Compound & Space group & Case & Functional & Calculated E$_{g}$ (direct) [eV] \\
\hline
cubic PPdSc & #216 & - & r2SCAN meta-GGA & 1.234 \\
hexagonal AgF$_{2}$K & #194 & (11$\bar{2}$0)-plane biaxial strain: +3% & HSE06 hybrid DFT & 3.980 \\
monoclinic BBaO$_{3}$Rb & #12 & - & HSE06 hybrid DFT & 4.955 \\
tetragonal Cu$_{2}$InBSe$_{4}$ & #82 & - & HSE06 hybrid DFT & 1.754 \\